First-principles data

At the rev-vdW-DF2 level, the band of the bend of NH bonded to two Si (the higher in wavenumber of 2 such; one mode per cell) at the reacting site before the step N-H* + SiMe2(NMe2)2 → N-SiMe2(NMe2)* + HNMe2 on β-Si3N4(0001) with surface densities of 6.0 nm⁻² for NH2 and 6.0 nm⁻² for NH (1.5 nm² supercell) (remark: such values missed their lab check in r2SCAN+rVV10) shows a band position (harmonic approximation) of 1188 cm⁻¹. At the rev-vdW-DF2 level, the band of the wag of SiH2 bonded to two Si (mixed with the bend of SiH bonded to Cl and two Si; one mode per cell) at the reacting site before the step Cl* + H* → HCl(g) (with one atom from each of two neighbouring top atoms that aren't dimerised (SiH-Cl and SiH-H); each site atom also has an outer H) on otherwise H-terminated Si(001)-2×1 (2.4 nm² supercell) shows a band position (harmonic approximation) of 629 cm⁻¹. According to rev-vdW-DF2, the band of the antisymmetric Hf-Cl stretch of Cl bonded to Hf (one mode per cell) at the reacting site after the step N-H* + HfCl4 → N-HfCl3* + HCl on α-cristobalite SiO2(101) with 4.9 NH2 per nm² (1.6 nm² cell) (remark: such values missed their lab check in r2SCAN+rVV10; one of several forms of this termination; the product may have lower forms; less sure, as it couples to atoms that were held) has a band position (harmonic approximation) of 307 cm⁻¹. At the PBEsol at r²SCAN's lattice level, the N_i–Si_Hf center in m-HfO2 (charge +2, C1 symmetry, local vibrational mode: the 2nd highest of 4, an asymmetric O-N-O stretch) (remark: its lab check passed, but had no case like this) shows a harmonic wavenumber ν̃ of 1158 cm⁻¹. At the DFT (PBEsol) level, the band of the O-H stretch of OH bonded to two Al (the lower in wavenumber of 2 such; one mode per cell) at the reacting site before the step O-H* + SiMe2(NMe2)2 → O-SiMe2(NMe2)* + HNMe2 on OH-terminated α-Al2O3(0001) with 15.3 bridging OH nm⁻² (1.4 nm² supercell) (remark: such values missed their lab check in r2SCAN+rVV10) shows a band position (harmonic approximation) of 3674 cm⁻¹. At the PBEsol at r²SCAN's lattice level, the H_i–F_i center in monoclinic ZrO2 (charge 0, C1 symmetry, local vibrational mode: the highest of 2, mainly a stretch of O-H) (remark: the structure may be metastable in r2SCAN) shows a harmonic wavenumber ν̃ of 3360 cm⁻¹. According to RPBE at r²SCAN's lattice, a defect pair of vanadium on the Si site and Si on the C site in 4H-SiC (4H polytype, charge +2, Cs symmetry, local vibrational mode: the 3rd highest of 5, mostly of atoms other than the defect's Si, in a phonon gap) (remark: its lab check passed, but had no case like this) has a harmonic wavenumber ν̃ of 680 cm⁻¹.